Calculated properties

PBE gives a neutral vacancy on the Se sublattice (V_Se) in Cd₂SSe (space group #115) (32-atom simulation cell, with respect to the elemental phases) a defect formation energy of 2.6 eV.
GLLB-SC gives palladium thiophosphate (space group #164) a calculated largest Eg near the Fermi energy of 2.502 eV and a calculated HOMO-LUMO gap of 2.502 eV. As measured, it has an optical gap of 2.2 eV (approximate value).
PBE predicts that a neutral vacancy on the Zn sublattice (V_Zn) in zinc telluride (space group #119) (Te-rich chemical potentials, 32 atoms per supercell, biaxial ε∥ = -1% in (001)) has a defect formation energy of 1.1 eV.
PBE gives In replacing Mg (In_Mg) in magnesium nickel oxide (MgNi₂O₄) (space group #88) (substituted fraction x = 1/4) a total magnetization of the cell of 8.955 μ_B and a largest single-site spin moment (m_max) of 0.904 μ_B.
HSE06@PBE predicts that neutral antisite Si on the C sublattice (Si_C) (site 1 of 3) in 6H-carborundum (space group #186) (48-atom supercell) has a calculated largest Eg near the Fermi energy of 1.190 eV and a calculated HOMO-LUMO gap of 1.190 eV. In experiments on undoped SiC (6H, P63mc), the band gap is 2.86 eV (298 K, indirect).
PBE gives NbW (space group P21/m) a shortest interatomic distance of 2.774 angstrom.
PBEsol gives Mg₃ZnSi₂O₈ (space group #164) a GH of 52.97 GPa, a Young's modulus (Voigt–Reuss–Hill average) of 139.7 GPa, a C11 of 171.1 GPa, a C12 of 106.7 GPa, a C13 of 69.98 GPa and a C33 of 347.6 GPa.
PBE predicts that Ti substituting for Bi in Bi2O2Se (space group I4/mmm) (1 in 10) has a lattice constant a of 3.906 angstrom, a c-axis length of 12.31 angstrom, an average nearest-neighbor distance at the 4-coordinate dopant site of 1.976 angstrom and a relative change in volume per atom of -1.798 %.
rev-vdW-DF2 gives Te replacing P (Te_P) (4-fold site) in gold phosphide (Au₂P₃) (space group #12) (doped with 5.56% tellurium) a calculated HOMO-LUMO gap of 0.000 eV.
PBEsol predicts that a L12 Au₃Li(111) slab (t_film = 6.9 Å) has a surface energy per unit area of 1.0 J/m^2.
PET-OMat-S (machine-learned potential) predicts that In₇P₅As₂ (space group #160) has a bulk modulus of 55 GPa.
PBEsol gives a (001) surface slab of strontium monoxide (~13 Å thick, outermost Sr replaced by Co) a largest single-site spin moment (m_max) of 2.467 μ_B.